DFT results

* O2 adsorbed on amorphous Ta2O5 with 4.7 OH per nm², coverage 0.79 per nm², intact: HSE06-D3//r²SCAN+rVV10 (remark: not checked against measurements; one small patch, and a learned potential made the glass; the surface is metastable, as it has a lower form) adsorption energy (negative if bound) -0.18 eV
* SiH3(NMe2) adsorbed on Si(100)-(2×1), with one Br on each dimer atom, coverage 0.85 per nm², intact: r²SCAN+rVV10 (remark: not checked against measurements) adsorption energy (negative if bound) -0.38 eV
* SiBrI3 on (110)-oriented tetragonal MoSi2 with a mixed Mo/Si terminating layer: optB88-vdW//rev-vdW-DF2 (remark: the same calculation in rev-vdW-DF2 missed its lab check) adsorption energy E_ads (negative = bound) -3.19 eV, ΔEf [HBr(g)/SiH4(g)/HI(g)/H2(g) reference] -6.01 eV
* Al(C2H5)I2 adsorbed on Al-terminated D023-ZrAl3(110): optB88-vdW//rev-vdW-DF2 (remark: the same calculation in rev-vdW-DF2 missed its lab check; some starts fell apart, so it may be short-lived) adsorption energy E_ads (negative = bound) -2.18 eV, energy of formation from Al(s), CH4(g), HI(g) and H2(g) -2.94 eV
* trisilylamine adsorbed on hydroxylated monoclinic HfO2(-111), with 2.3 terminal OH, 2.3 bridging OH and 2.3 H2O per nm², coverage 0.76 per nm², intact: HSE06-D3//r²SCAN+rVV10 (remark: not checked against measurements) adsorption energy (negative if bound) -1.12 eV
* Si2H6 on acac-precovered Ru(10-15) (1.8 acac/nm²), 1.69 nm² cell, acac: acetylacetonate: rev-vdW-DF2 (remark: this method missed its lab check on clean surfaces; an adsorbed state may be short-lived; only a state on top of the layer, and a chemisorbed one may have been missed; it may split as it lands) adsorption energy E_ads (negative = bound) -0.34 eV
* N2H4 adsorbed on Ir(211) precovered with 1.6 hfac per nm², 1.82 nm² cell, hfac: hexafluoroacetylacetonate: r²SCAN+rVV10//rev-vdW-DF2 (remark: the same calculation in rev-vdW-DF2 missed its lab check on clean surfaces) adsorption energy E_ads (negative = bound) -3.03 eV
* adsorbed SiH4 on dmap-precovered (1.9 nm⁻²) Ni/Si-terminated NiSi(111), 1.54 nm² cell, dmap: 1-dimethylamino-2-propoxide: optB88-vdW//rev-vdW-DF2 (remark: the same calculation in rev-vdW-DF2 missed its lab check on clean surfaces; an adsorbed state may be short-lived; the layer has a lower arrangement that the search missed) adsorption energy E_ads (negative = bound) -0.40 eV
* Mo((CH3)3CN)2Cl2 adsorbed on Mo(110) precovered with 14.3 Al per nm², 1.75 nm² cell: optB88-vdW//rev-vdW-DF2 (remark: the same calculation in rev-vdW-DF2 missed its lab check on clean surfaces; an adsorbed state may be short-lived; it may split as it lands) adsorption energy E_ads (negative = bound) -2.73 eV
* SiCl4/Si-terminated NbSi2(10-12) with an Br precoverage of 6.5 nm⁻², 1.53 nm² cell: r²SCAN+rVV10//rev-vdW-DF2 (remark: the same calculation in rev-vdW-DF2 missed its lab check on clean surfaces; the surface itself rearranges) adsorption energy E_ads (negative = bound) -0.38 eV, change in adsorbate binding energy from the clean surface (positive = weakened, negative = strengthened) 0.03 eV
* SiCl4 adsorbed on Si-terminated CoSi2(111) precovered with 3.6 CO per nm², 1.12 nm² cell: r²SCAN+rVV10//rev-vdW-DF2 (remark: the same calculation in rev-vdW-DF2 missed its lab check on clean surfaces) adsorption energy E_ads (negative = bound) -0.50 eV, change in adsorbate binding energy from the clean surface (positive = weakened, negative = strengthened) -0.08 eV
* Pt(MeCp)Me3 adsorbed on bare rutile TiO2(110), coverage 0.87 per nm², intact: HSE06-D3//r²SCAN+rVV10 (remark: not checked against measurements; depends on the slab's thickness) adsorption energy (negative if bound) -1.43 eV